Simulation summary

Within HSE06, a near-interface As vacancy at Al2O3 on As-terminated In0.5Ga0.5As(001) (1.1 Å into the In0.5Ga0.5As from interface 1, the upper As-terminated (001) face of In0.5Ga0.5As against Al2O3, at a site bonded to 1 Al + 1 Ga + 1 In) (remark: one site in one model; shallow levels aren't counted) is found to have an equilibrium trap charge state with the Fermi level at E_v of In0.5Ga0.5As of 3 e and a q (E_F at In0.5Ga0.5As CBM) of 1 e.